Ag3BiS4 (#12) / DFT (LDA) / D(E) averaged from about 0.2 eV below to about 0.2 eV above E_F 0.378 states/eV per atom
InOSr3 (#221), using the Ba3InO cell parameters / WC / D(E) averaged from about 0.2 eV below to about 0.2 eV above E_F 0.867 states/eV per atom
MoTa4Ti (#12) / hybrid DFT (HSE06) / D(E) averaged from about 0.2 eV below to about 0.2 eV above E_F 0.912 states/eV per atom / isotropic shear modulus μ (Hill approximation) 74.54 GPa / Young's modulus E in the Hill approximation 198.3 GPa / ν (Hill average) 0.330 / longitudinal wave speed c_L in a polycrystal 4.622 km s⁻¹ / S-wave velocity of the polycrystalline material 2.328 km s⁻¹
CoNiSc2Zn2Zr2 (#107), at a pressure of 4 GPa / DFT (LDA) (remark: doubtful: the average over energy may be far from the value at the Fermi level itself, and can even change the other way) / D(E) averaged from about 0.2 eV below to about 0.2 eV above E_F 0.837 states/eV per atom
AgBa2 (#139) / HISS / D(E) averaged from about 0.2 eV below to about 0.2 eV above E_F 0.940 states/eV per atom / mean Fermi velocity ⟨v_F⟩ 4.238 10⁵ m/s
CuN2Sr2 (#139) / DFT (r2SCAN) / D(E) averaged from about 0.2 eV below to about 0.2 eV above E_F 0.768 states/eV per atom / ħω_p (directional average) 2.535 eV / ω_p (basal plane) 2.802 eV / Drude plasma energy ħω_p along the c axis 1.889 eV / (ρλ)_avg over directions 19.36 10⁻¹⁶ Ω m² / basal-plane ρλ 16.84 10⁻¹⁶ Ω m²
BaCaGa (#129) / hybrid DFT (HSE06) / D(E) averaged from about 0.2 eV below to about 0.2 eV above E_F 0.529 states/eV per atom / isotropic shear modulus μ (Hill approximation) 11.01 GPa / Young's modulus E in the Hill approximation 27.88 GPa / C11 37.73 GPa / C12 12.21 GPa / C13 12.27 GPa
ordered HfSe1.5Te0.5 (#156), -2.25% strain along the [1-100] axis, no transverse cell relaxation / HSE06+D3(BJ) / D(E) averaged from about 0.2 eV below to about 0.2 eV above E_F 0.134 states/eV per atom / E_strained − E_unstrained 4.727 meV atom⁻¹ / longitudinal stress in uniaxial tension (+) or compression (−) -2.845 GPa
BaSnN (P42/mmc) / r2SCAN+SOC / D(E) averaged from about 0.2 eV below to about 0.2 eV above E_F 0.511 states/eV per atom
MoPd4 (R-3m), -1.5% biaxial strain in the (0001) plane / TM / D(E) averaged from about 0.2 eV below to about 0.2 eV above E_F 1.293 states/eV per atom / E_strained − E_unstrained 10.11 meV atom⁻¹ / average in-plane normal stress (+ tensile, − compressive) -7.352 GPa
CuZn2Zr3 (#123) / r2SCAN+rVV10 / D(E) averaged from about 0.2 eV below to about 0.2 eV above E_F 0.827 states/eV per atom
GaPd7 (#225) / SOGGA / D(E) averaged from about 0.2 eV below to about 0.2 eV above E_F 1.326 states/eV per atom
V8Rh (I4/mmm), +2.4% uniaxial strain along [001], other dimensions held / HSEsol / D(E) averaged from about 0.2 eV below to about 0.2 eV above E_F 0.752 states/eV per atom / E_strained − E_unstrained 8.359 meV atom⁻¹ / longitudinal stress in uniaxial tension (+) or compression (−) 8.747 GPa
In2YSi2 (I4/mmm) / vdW-DF2 / D(E) averaged from about 0.2 eV below to about 0.2 eV above E_F 0.555 states/eV per atom
HfMo2N2 (#71), using the HfTi2N2 cell parameters / DFT (r2SCAN) / D(E) averaged from about 0.2 eV below to about 0.2 eV above E_F 0.415 states/eV per atom / ħω_p (directional average) 3.693 eV / (ρλ)_avg over directions 15.37 10⁻¹⁶ Ω m²
AuSn2 (R-3m) / rMS-RPBEl / D(E) averaged from about 0.2 eV below to about 0.2 eV above E_F 0.423 states/eV per atom / mean Fermi velocity ⟨v_F⟩ 9.849 10⁵ m/s
BCNb2 (#38) / WC / D(E) averaged from about 0.2 eV below to about 0.2 eV above E_F 0.384 states/eV per atom / mean Fermi velocity ⟨v_F⟩ 6.145 10⁵ m/s
SiGe7 (R3) / DFT (r2SCAN) / D(E) averaged from about 0.2 eV below to about 0.2 eV above E_F 0.153 states/eV per atom
In2Pt3Sr (#191), using the SrPt3Al2 cell parameters / DFT (r2SCAN) (remark: doubtful) / D(E) averaged from about 0.2 eV below to about 0.2 eV above E_F 0.277 states/eV per atom
Au2Y3 (#65), using the Y3Cu2 cell parameters / DFT (LDA) / D(E) averaged from about 0.2 eV below to about 0.2 eV above E_F 0.988 states/eV per atom
Al3Ta (#194) / DFT (PBEsol) (remark: doubtful) / D(E) averaged from about 0.2 eV below to about 0.2 eV above E_F 0.420 states/eV per atom
CHf3N3V (#47) / DFT (LDA) (remark: doubtful) / D(E) averaged from about 0.2 eV below to about 0.2 eV above E_F 0.444 states/eV per atom / largest single-site spin moment (m_max) 1.136 μ_B
GaLa2Te (#123) / DFT (LDA) / D(E) averaged from about 0.2 eV below to about 0.2 eV above E_F 0.755 states/eV per atom / mean Fermi velocity ⟨v_F⟩ 3.283 10⁵ m/s
InMgPdRu (#216), -2.4% equibiaxial strain in (111), other strain components zero / DFT (LDA) / D(E) averaged from about 0.2 eV below to about 0.2 eV above E_F 0.375 states/eV per atom / mean Fermi velocity ⟨v_F⟩ 5.995 10⁵ m/s / E_strained − E_unstrained 23.71 meV atom⁻¹ / average in-plane normal stress (+ tensile, − compressive) -10.66 GPa
TaNi (P4/nmm) / DFT (PBEsol) / D(E) averaged from about 0.2 eV below to about 0.2 eV above E_F 0.553 states/eV per atom / mean Fermi velocity ⟨v_F⟩ 4.455 10⁵ m/s / isotropic shear modulus μ (Hill approximation) 86.97 GPa / Young's modulus E in the Hill approximation 231.8 GPa / C11 298.4 GPa / C12 206.0 GPa
B2HfW (#38) / optB88-vdW / D(E) averaged from about 0.2 eV below to about 0.2 eV above E_F 0.173 states/eV per atom / mean Fermi velocity ⟨v_F⟩ 4.861 10⁵ m/s
PtSi3Ti4 (#65), using the Ti4Si3Ge cell parameters / optB88-vdW / D(E) averaged from about 0.2 eV below to about 0.2 eV above E_F 0.990 states/eV per atom
Ag2Si (#166), using the Li2Si cell parameters / hybrid DFT (HSE06) / D(E) averaged from about 0.2 eV below to about 0.2 eV above E_F 0.184 states/eV per atom
PYZn (#187), using the YCuP cell parameters / DFT (PBEsol) / D(E) averaged from about 0.2 eV below to about 0.2 eV above E_F 0.111 states/eV per atom / (ρλ)_avg over directions 80.06 10⁻¹⁶ Ω m² / basal-plane ρλ 80.43 10⁻¹⁶ Ω m²
C11b Cr2Al (I4/mmm), +1.6% biaxial strain in the (110) plane / DFT (r2SCAN) / D(E) averaged from about 0.2 eV below to about 0.2 eV above E_F 0.784 states/eV per atom / mean Fermi velocity ⟨v_F⟩ 3.007 10⁵ m/s / E_strained − E_unstrained 7.585 meV atom⁻¹ / average in-plane normal stress (+ tensile, − compressive) 5.930 GPa
MoGeAs (P4/nmm), on the lattice of NbGeAs / HISS+SOC / D(E) averaged from about 0.2 eV below to about 0.2 eV above E_F 0.485 states/eV per atom
Pt3W2 (#139), using the Cr2Pt3 cell parameters / hybrid DFT (HSE06) (remark: doubtful: it relaxed to a cell whose proportions differ from the given one's by over 8%) / D(E) averaged from about 0.2 eV below to about 0.2 eV above E_F 0.560 states/eV per atom